First-principles data

Task: estimate the r2SCAN result for Hf$_3$Ge$_2$ in P4/mbm ((110) plane strained biaxially by -3%).
Answer: ε$_{zz}$ (z normal to the (110) plane) 2.368 %

Q: What does PBE give for lithium nickel dioxide (LiNiO$_2$) in P4/mmm ((110) plane strained biaxially by +1.5%) (remark: doubtful)?
A: The ε$_{zz}$ (z normal to the (110) plane) is -1.212 %.

Task: estimate the r2SCAN result for niobium(IV) oxide (NbO$_2$) in I4$_1$/amd ((110) plane strained biaxially by -1.5%).
Answer: ε$_{zz}$ (z normal to the (110) plane) 1.176 %

Task: estimate the PBE result for Co3Ni2Si10 in I4/mmm (-2.4% biaxial strain in the (110) plane).
Answer: ε$_{zz}$ (z normal to the (110) plane) 3.061 %

Task: estimate the PBE result for NbTi$_3$N$_4$ in I4/mmm ((110) plane strained biaxially by +0.5%).
Answer: ε$_{zz}$ (z normal to the (110) plane) -0.334 %

Q: What does PBEsol give for barium ferroniobate (Ba$_2$FeNbO$_6$) in P4/mmm ((110) plane strained biaxially by +1.6%)?
A: The ε$_{zz}$ (z normal to the (110) plane) is -0.899 %.

Task: estimate the PBEsol result for TiCuRbN$_2$ in P$\bar{4}$m2 ((110) plane strained biaxially by -0.8%).
Answer: ε$_{zz}$ (z normal to the (110) plane) 0.238 %

Q: What does PBEsol give for ZrHfSi$_2$O$_8$ in I$\bar{4}$m2 ((110) plane strained biaxially by +1%)?
A: The ε$_{zz}$ (z normal to the (110) plane) is -1.179 %.

Q: What does PBE give for L12 NiPt3 in Pm-3m (-3.6% biaxial strain in the (110) plane) (remark: doubtful)?
A: The ε$_{zz}$ (z normal to the (110) plane) is 5.410 %.

Q: What does PBE give for Hf$_3$PbBa$_2$O$_9$ in P4/mmm ((110) plane strained biaxially by -1.5%)?
A: The ε$_{zz}$ (z normal to the (110) plane) is 1.044 %.

Q: What does PBE give for chalcopyrite copper indium ditelluride ((110) plane strained biaxially by +1.5%)?
A: The ε$_{zz}$ (z normal to the (110) plane) is -1.058 %.

Task: estimate the PBE result for Al$_2$NiCo in P4/mmm ((110) plane strained biaxially by -2.4%).
Answer: ε$_{zz}$ (z normal to the (110) plane) 4.124 %

Q: What does LDA give for HfTiO4 in I-4m2 (+1% biaxial strain in the (110) plane)?
A: The ε$_{zz}$ (z normal to the (110) plane) is -1.209 %.

Task: estimate the PBEsol result for Ni$_6$FeMn in P4/mmm ((110) plane strained biaxially by +3.6%).
Answer: ε$_{zz}$ (z normal to the (110) plane) -1.953 %

Task: estimate the PBE result for In$_3$SbP$_2$ in I$\bar{4}$m2 ((110) plane strained biaxially by -1%).
Answer: ε$_{zz}$ (z normal to the (110) plane) 1.082 %

Q: What does PBE give for Ga$_6$GdNa in P4/mmm ((110) plane strained biaxially by -4.5%)?
A: The ε$_{zz}$ (z normal to the (110) plane) is 3.872 %.

Q: What does PBE give for BST 50/50 (BaSrTi$_2$O$_6$) in P4/mmm ((110) plane strained biaxially by -1%)?
A: The ε$_{zz}$ (z normal to the (110) plane) is 0.590 %.

Task: estimate the PBEsol result for K3NbO8 in I-42m (-2% biaxial strain in the (110) plane).
Answer: ε$_{zz}$ (z normal to the (110) plane) 1.713 %

Task: estimate the PBEsol result for Sn$_2$LaNaO$_6$ in I$\bar{4}$2m ((110) plane strained biaxially by -1%).
Answer: ε$_{zz}$ (z normal to the (110) plane) 0.740 %

Q: What does r2SCAN give for Cu$_2$SrO$_2$ in I4$_1$/amd ((110) plane strained biaxially by +1%)?
A: The ε$_{zz}$ (z normal to the (110) plane) is -1.308 %.

Q: What does PBE give for tungstia (WO$_3$) in P4/nmm ((110) plane strained biaxially by -1.5%)?
A: The ε$_{zz}$ (z normal to the (110) plane) is 0.233 %.

Q: What does PBEsol give for Ag$_3$LaBa$_2$O$_6$ in P4/mmm ((110) plane strained biaxially by +1.5%)?
A: The ε$_{zz}$ (z normal to the (110) plane) is -1.223 %.

Task: estimate the LDA result for Zr$_2$ScC$_3$ in I4/mmm ((110) plane strained biaxially by +3%).
Answer: ε$_{zz}$ (z normal to the (110) plane) -1.295 %

Q: What does PBE give for ZrCo$_2$Si$_2$ in I4/mmm ((110) plane strained biaxially by -3%)?
A: The ε$_{zz}$ (z normal to the (110) plane) is 2.123 %.